Calculated properties

Calculations on C₃₄H₄₄ (P1̄) (under 4.5 GPa) with vdW-DF2 (remark: doubtful) yield a directional harmonic mean hole mass ⟨1/mh*⟩⁻¹ of 3.676 m_e.
Calculations on HgAlInS2Te2 (C2) with PBEsol+D3(BJ) yield a directional harmonic mean hole mass ⟨1/mh*⟩⁻¹ of 0.220 m_e.